Simulation summary

- Mn2 Pt1 Ru1 (P4/mmm, No. 123): DFT (PBE) ρ<sub>calc</sub> 12.41 g/cm^3, decomposition energy ΔE<sub>d</sub> (compound minus competing phases) 22 meV per atom, cohesive energy of the solid 5.24 eV per atom, electronic DOS g(E<sub>F</sub>) 0.74 per eV per atom
- Au1 F2 Li1 (R-3m, No. 166): r2SCAN meta-GGA ρ<sub>calc</sub> 8.42 g/cm^3, cohesive energy of the solid 3.68 eV per atom
- ilmenite-type ZnSiO<sub>3</sub> (R-3, No. 148): r²SCAN+rVV10 ρ<sub>calc</sub> 5.28 g/cm^3, decomposition energy ΔE<sub>d</sub> (compound minus competing phases) 78 meV per atom, cohesive energy of the solid 5.45 eV per atom [observed: density = 5.253 g/cm³ (ilmenite, X-ray density, powder X-ray diffraction)]
- CaPt2Ga2 (I4/mmm): r2SCAN meta-GGA ρ<sub>calc</sub> 9.95 g/cm^3, decomposition energy ΔE<sub>d</sub> (compound minus competing phases) 53 meV per atom, cohesive energy of the solid 4.73 eV per atom, electronic DOS g(E<sub>F</sub>) 0.42 per eV per atom
- F6 Mg1 (I4/mmm, No. 139): r2SCAN meta-GGA ρ<sub>calc</sub> 2.27 g/cm^3, decomposition energy ΔE<sub>d</sub> (compound minus competing phases) 200 meV per atom, cohesive energy of the solid 2.47 eV per atom
- F2 Zn1 (I4<sub>1</sub>/amd, No. 141): r2SCAN meta-GGA ρ<sub>calc</sub> 4.48 g/cm^3, decomposition energy ΔE<sub>d</sub> (compound minus competing phases) 42 meV per atom, cohesive energy of the solid 3.63 eV per atom [observed: F2 Zn1 (P42/mnm): cohesive energy = 3.63 eV per atom (heats of formation); F2 Zn1 (tetragonal, P42/mnm): density = 4.9 g/cm³]
- LiGe2N3 (Imm2): r²SCAN+rVV10 ρ<sub>calc</sub> 4.94 g/cm^3, cohesive energy of the solid 4.50 eV per atom
- C2 Na2 O4 (Fddd, No. 70): r2SCAN meta-GGA ρ<sub>calc</sub> 2.31 g/cm^3, decomposition energy ΔE<sub>d</sub> (compound minus competing phases) 33 meV per atom, cohesive energy of the solid 5.23 eV per atom
- Cu2Te (P-3m1): r²SCAN+rVV10 ρ<sub>calc</sub> 7.54 g/cm^3, decomposition energy ΔE<sub>d</sub> (compound minus competing phases) 30 meV per atom, cohesive energy of the solid 3.62 eV per atom, electronic DOS g(E<sub>F</sub>) 0.14 per eV per atom [observed: Cu2Te (phase not stated): density = 7.27 g/cm³, cohesive energy = 3.18 eV per atom (heats of formation)]
- I2 La1 Li1 (P6<sub>3</sub>/mmc, No. 194): r²SCAN+rVV10 ρ<sub>calc</sub> 5.55 g/cm^3, cohesive energy of the solid 3.45 eV per atom, electronic DOS g(E<sub>F</sub>) 0.225 per eV per atom
- Be2 Cu1 Rh1 (Fm-3m, No. 225): DFT (PBEsol) ρ<sub>calc</sub> 7.72 g/cm^3, electronic DOS g(E<sub>F</sub>) 0.32 per eV per atom
- α-CdCrO<sub>4</sub>: r²SCAN+rVV10 ρ<sub>calc</sub> 4.52 g/cm^3, decomposition energy ΔE<sub>d</sub> (compound minus competing phases) -96 meV per atom, cohesive energy of the solid 4.48 eV per atom [observed: density = 4.5 g/cm³ (orthorhombic, 298 K)]